Computed values

α-cristobalite SiO2(101) with a single-silanol surface concentration of 4.9 × 10¹⁴ cm⁻², reaction Si-O-H* + SiCl4 → Si-O-SiCl3* + HCl (next cycle's ligand exchange; following O-H* + SiCl4 → O-SiCl3* + HCl and then O-SiCl3* + H2O → O-SiCl2(OH)* + HCl and then O-SiCl2(OH)* + H2O → O-SiCl(OH)2* + HCl and then O-SiCl(OH)2* + H2O → O-Si(OH)3* + HCl; the grafted Si is bonded to one O of the surface), 1.63 nm² surface cell; rev-vdW-DF2//r²SCAN+rVV10 (remark: r2SCAN+rVV10 missed its lab check on barriers; a higher saddle may lie on the way); activation barrier (from the adsorbed state) 0.79 eV; transition-state energy (relative to the separated reactants) 0.38 eV; reverse barrier (from the adsorbed products) 0.89 eV; overall barrier (largest rise from any state to a later one, desorption included) 0.79 eV